DFT results

iridium monosilicide (100) in Pnma, MnP-type structure, axes b < a < c, 16.6 Å slab, with a stepped cut in a cell of 6.50 × 7.06 Å at 63° by r2SCAN -> work function (the lower of its 2 distinct values) 4.7 eV, work function (the higher of its 2 distinct values) 5.1 eV